With DFT (r2SCAN), we obtain for CrNb2AsTe3 (P21/m) a formation energy per atom of -0.55 eV per atom.